Computed values

1. Ga₂BaGe₂(100) surface in I4/mmm, tetragonal, 13.4 Å film: r²SCAN surface energy 0.51 J/m²
2. fluorite-type Sn₂Pt: PBEsol density of states within about 0.2 eV of the Fermi level 0.348 states/eV per atom, mean Fermi velocity 8.784 10⁵ m/s
3. BiSc₂SbS₄ in C2, monoclinic: PET-OMAD-S (machine-learned potential) shear modulus (Hill average) 17.88 GPa, Young's modulus (Hill average) 48.99 GPa, highest zone-centre vibration of the computed cell 352.2 cm⁻¹, Poisson's ratio (Hill average) 0.370, longitudinal speed of sound in a polycrystal 4.217 km/s, transverse speed of sound in a polycrystal 1.915 km/s
4. La2Co3Ir in R-3m: PBEsol longitudinal speed of sound in a polycrystal 4.237 km/s, transverse speed of sound in a polycrystal 1.873 km/s, elastic Debye temperature 249.2 K